Task: estimate the r²SCAN+U result for rhombohedral B2 Co1 O6 Si1 in R-3.
Answer: single-crystal elastic constant C11 479 GPa, single-crystal elastic constant C12 145 GPa, single-crystal elastic constant C13 90.3 GPa, single-crystal elastic constant C33 265 GPa, single-crystal elastic constant C44 70.3 GPa and single-crystal elastic constant C14 19.1 GPa

Task: estimate the DFT (r2SCAN) result for orthorhombic Cs2 Li14 O14 Pb3 in Immm.
Answer: B/G 1.69, longitudinal wave speed cL 5.23 km/s, speed of sound (transverse waves) 3.01 km/s, average sound velocity 3.34 km/s, ΘD 441 K and minimum lattice contribution to the thermal conductivity 1.2 W/mK